DFT results

According to DD-r2SCAN + one-dimensional multiphonon theory with HSE06 coupling, the Si$_{\mathrm{Zr}}$ defect in monoclinic zirconium(IV) oxide (P2$_1$/c, #14) (spin state with total moment 1 μB for defect charge +1 and 0 μB for defect charge 0, metastable form of the defect at charge +1) (remark: the host also self-traps holes; from an extrapolated curve; near or past the s-wave limit, so it only shows fast capture; such values missed their lab check badly, and real capture can be far faster) has a direct multiphonon capture cross-section at 300 K (hole capture at charge 0) of 2.6e-14 cm².

According to r²SCAN, the C$_{\mathrm{i}}$ defect in zincblende Si$_{0.5}$Ge$_{0.5}$ (F$\bar{4}$3m, #216) (an ordered alloy, charge 0, C2v symmetry, local vibrational mode: the 3rd highest of 3, mostly of atoms other than the defect's C) has a harmonic wavenumber of 479 cm-1 and a harmonic wavenumber (64-site cell, one k-point) of 484 cm-1.

At the optB88-vdW//rev-vdW-DF2 level, the reaction Hf(N(CH3)2)* → Hf* + N(CH3)2* on Si-terminated HfSi(210) (axes b < c < a) (remark: this method puts whole depositions too far uphill) shows a reaction energy (each species adsorbed separately) of 1.01 eV.

At the HSE06 level, the tetragonal (P42/nmc) phase of Hf$_{0.5}$Zr$_{0.5}$O$_2$ doped with Ga on 18.8% of cation sites, with 4.69% of the O sites vacant for charge compensation (cell and ions relaxed to zero stress, single Hf$_{13}$Zr$_{13}$Ga$_6$O$_{61}$ SQS cell) (remark: not checked against measurements; the tetragonal cell is distorted, and is tetragonal only on average) shows a mean optical permittivity of 4.33.

According to rev-vdW-DF2 on r2SCAN+rVV10 geometries, single Cr adatom on freestanding single-layer h-BN with an B-centred tetravacancy (central B and its three neighbours removed) (remark: the same calculation in r2SCAN+rVV10 missed its lab check) has a binding energy (at its deepest site, against the free atom, positive if bound) of 1.61 eV and an energy relative to an adatom on the pristine sheet (at its deepest site) of -1.37 eV.

According to B2GP-PLYP-D3(BJ)//ωB97X-D3(BJ), the gas-phase dissociative electron attachment e⁻ + NbCl4(SMe) → NbCl3(SMe) + Cl⁻ (remark: not checked against measurements) has a thermochemical threshold energy at 0 K of -0.45 eV.

At the r2SCAN-D4//ωB97X-D3(BJ) level, the gas-phase dissociation TaF5(thf) → TaF4(thf) + F (thf: tetrahydrofuran) (remark: not checked against measurements) shows a bond dissociation energy at 0 K of 6.46 eV.

According to ωB97M-V//r2SCAN+rVV10, SF$_6$ on hydroxylated α-cristobalite SiO$_2$(101) with 4.9 Q3 silanols per nm² (intact molecule, surface coverage 0.61 nm^-2) (remark: the same calculation in r2SCAN+rVV10 missed its lab check) has an adsorption energy (negative if bound) of -0.28 eV.

According to PBEsol on HSE06 geometries, the In$_{\mathrm{Al}}$ defect in sapphire (aluminum(III) oxide) (charge +1, spin 1/2, about C1 symmetry, nucleus: Al with 6 O at 1.82 to 1.96 Å, 1.95 Å from the atom with the most spin) (remark: the isotropic part lacks core polarization) has an isotropic ²⁷Al hyperfine coupling a of -8.13 MHz and an axial ²⁷Al hyperfine coupling b (A∥ = a + 2b) of 0.49 MHz.

According to r²SCAN, a vacancy of B in BN (F-43m) (charge -3) has a Bader charge of N (mean over 4 atoms 1.7 Å from the defect's centre) of -2.20 e and a Bader charge of B (mean over 12 atoms 2.5 Å from the defect's centre) of 2.20 e.

According to transition-state theory on optB88-vdW//r2SCAN+rVV10, bis(ethylcyclopentadienyl)ruthenium adsorbed on a full inhibitor layer of pyridine (bound by pyridine + H* → C5H6N*; 1.4 per nm²) on amorphous TiO2 with 4.1 OH per nm² (1.46 nm² cell) (remark: not checked against measurements; one patch of a glass that a learned potential made; the reference layer relaxed to a lower form; with estimated vibrations) has a Arrhenius activation energy of molecular desorption (250 °C) of 1.08 eV, a log10 of the rate constant of molecular desorption in s⁻¹ (150 °C) of 5.3, a log10 of the rate constant of molecular desorption in s⁻¹ (250 °C) of 7.8 and a log10 of the rate constant of molecular desorption in s⁻¹ (350 °C) of 9.5.

At the r²SCAN level, the Ge$_{\mathrm{Mg}}$ defect in sellaite (magnesium difluoride) shows a Bader charge of the Ge atom (defect charge +2) of 2.84 e, a Bader charge of the Ge atom (defect charge 0) of 1.59 e and a Bader charge of the Ge atom (defect charge -1) of 0.90 e.

At the HSE06 (relaxed in HSE06) level, H interstitial in low-density amorphous InGaZnO$_4$ (4.75 g/cm³) (168-atom model no. 2, E$_F$ = E$_{CBM}$, chemical potential from ½H$_2$) (remark: a learned potential made the glass; the activation energy is too high, to judge by measurements) shows a lowest formation energy plus long-range migration barrier (charge +1) of 0.76 eV.

At the rev-vdW-DF2 level, CCHCH$_2$CHCCCH$_2$CO on Ir(111) shows a shortest bond from adsorbate C to surface Ir of 1.98 Å, a longest C-C bond length within the adsorbate of 1.54 Å and a C-O bond length within the adsorbate of 1.21 Å.

According to transition-state theory on HSE06-D3(BJ)//r2SCAN+rVV10, the reaction OH* + BuSH → SBu* + H2O (BuSH = butanethiol) on GaN(0001) with every outermost Ga atom capped, 75% by OH and 25% by H$_2$O (cell footprint 1.05 nm², gas pressure set to 10 Pa) (remark: not checked against measurements; other bonds change too; the polar slab has an unscreened field; the slab has a lower form) has a Arrhenius activation energy of desorption of the gaseous product (250 °C) of 0.43 eV and a log10 of the rate constant of desorption of the gaseous product in s⁻¹ (250 °C) of 12.4.

According to r2SCAN+rVV10, a single molybdenum adatom on Ru(0001) whose surface layer is a quarter Ti (remark: the added element's arrangement is assumed) has a distance to the nearest Ru atom (at the easiest hop's saddle) of 2.19 Å, a height above the clean surface's outermost atom (at the easiest hop's saddle) of 1.66 Å, a Bader charge (at the easiest hop's saddle) of 0.19 e and a magnitude of its Hirshfeld spin moment (at the easiest hop's saddle) of 0.00 μB.

According to r2SCAN-D4//ωB97X-D3(BJ), the gas-phase protolysis Pt(MeCp)(CH3)3 + CH3OH → Pt(CH3O)(MeCp)(CH3)2 + CH4 (remark: the same calculation in ωB97M-V missed its lab check on transition metals' reaction enthalpies) has a reaction enthalpy at 298 K of 7.2 kJ/mol.

According to r2SCAN+rVV10, an inhibitor layer of 1-octanethiol (bound by OctSH → C8H17S* + ½ H2) on clean (100) surface of TiN (supercell area 1.78 nm², surface density 0.6 molecules per nm²) has a work function of 2.96 eV.

At the r2SCAN-D4//ωB97X-D3(BJ) level, the gas-phase protolysis MoCp(CO)2(NO) + CH3OH → Mo(CH3O)(CO)2(NO) + CpH (remark: the same calculation in ωB97M-V missed its lab check on transition metals' reaction enthalpies) shows a reaction enthalpy at 298 K of 120.5 kJ/mol.

At the r2SCAN-D4//ωB97X-D3(BJ) level, gaseous GeMe3(acac) (name: (acetylacetonato)trimethylgermane) (remark: not checked against measurements; the ion is at best metastable) shows an adiabatic electron affinity of 0.20 eV and an anion vertical detachment energy of 0.63 eV.

At the ωB97M-V//ωB97X-D3(BJ) level, the dissociation of gaseous SiF$_2$I$_2$⁺ into SiF$_2$I and I⁺ (remark: not checked against measurements) shows a dissociation energy at 0 K of 3.66 eV.

According to scalar-relativistic ωB97M-V, the Kr–W pair (neutral atoms, isolated) (lowest-energy spin-unrestricted solution found) (remark: unlike r2SCAN's) has a net number of unpaired spins (2.2 Å apart) of 4 and a net number of unpaired spins (2.4 Å apart) of 4.

According to PBEsol, wurtzite ZnO with Be on 25% of the cation sites (stress-free, one quasi-random Zn36Be12O48 cell, single domain) (remark: not checked against measurements) has a piezoelectric constant e31 of -0.58 C/m², a piezoelectric constant e15 of -0.42 C/m² and a piezoelectric constant e31,f of a clamped film of -1.05 C/m².

At the PBEsol level, the band of the Si-H stretch of SiH bonded to three Si (one mode per cell) at the reacting site after the step SiHCl3(g) → SiCl3* + H* (at the two atoms of one dimer (bare Si and bare Si)) on silicon (001) (clean, 2x1 reconstruction) (cell covering 2.4 square nanometres) (remark: not checked against measurements; the product may have lower forms; rough, from few k-points) shows an infrared intensity (per cell, summed over both in-plane directions) of 7.6 km/mol.

At the LDA level, tetragonal (P42/nmc) Hf0.5Zr0.5O2 with Y on 6.25% of the cation sites and compensating vacancies on 1.56% of the O sites (clamped to the polar phase's (111) plane at -3% biaxial strain, in its own lowest orientation, one quasi-random Hf15Zr15Y2O63 cell) (remark: not checked against measurements; the tetragonal cell is distorted, and is tetragonal only on average) shows a shortest edge of the pseudocubic cell of 5.032 Å, a middle edge of the pseudocubic cell of 5.049 Å and a longest edge of the pseudocubic cell of 5.120 Å.

At the ωB97M-V//ωB97X-D3(BJ) level, the gas-phase dissociation GaH(OEt) → Ga(OEt) + H (remark: not checked against measurements) shows a bond dissociation energy at 0 K of 1.00 eV.

At the scalar-relativistic LDA level, a neutral gas-phase Rh atom (lowest-energy state found with spin polarization allowed) shows a net number of unpaired spins of 1.

According to r²SCAN, Ta substituting for Al at the (101)[010] symmetric tilt grain boundary in θ-CuAl2 (substituting for Al 3.5 Å from the boundary plane, one solute atom per 0.92 nm²) (remark: not checked against measurements; a lower structure of the clean boundary exists) has a segregation energy from a substitutional site in bulk CuAl2 (negative if bound) of 0.23 eV.

At the PBEsol level, Si_Hf in the TiN(001)–m-HfO$_2$(010)–TiN(001) capacitor stack with 7.5 surplus O per nm² (in m-HfO$_2$, 3.4 Å from the outermost atomic plane of the electrode at interface 1, coordinated by 7 O, 9.4×10¹³ cm⁻²) (remark: one site in one model; the defect moves or rebonds away from this site) shows a number of Bader electrons that the electrode gains from the defect of 0.01 and a Bader charge of the Si atom of 3.21 e.

According to TASK, a thin-film stack with amorphous ZrO$_2$ over amorphous SiO$_2$ (at interface 2) (remark: one small model of the interface; the same calculation in HSE06 missed its lab check) has a valence band offset (VBM of amorphous ZrO2 less that of amorphous SiO2) of 0.46 eV and a conduction band offset (CBM of amorphous SiO2 less that of amorphous ZrO2) of 3.36 eV.

According to r2SCAN-D4//ωB97X-D3(BJ), the gas-phase dissociative ionization e⁻ + InCpMe2 → InMe2⁺ + Cp + 2 e⁻ (remark: not checked against measurements) has a thermochemical threshold energy at 0 K of 8.33 eV.

According to transition-state theory on PBE0-D3(BJ), the gas-phase reaction SiH4 + HF → SiH3F + H2 (remark: not checked against measurements; the barrier from the reactants' complex may be much higher) has a log10 of the rate per molecule in s⁻¹ under 100 Pa of the co-reactant (200 °C) of -9.4, a log10 of the rate per molecule in s⁻¹ under 100 Pa of the co-reactant (300 °C) of -7.0 and a log10 of the rate per molecule in s⁻¹ under 100 Pa of the co-reactant (400 °C) of -5.3.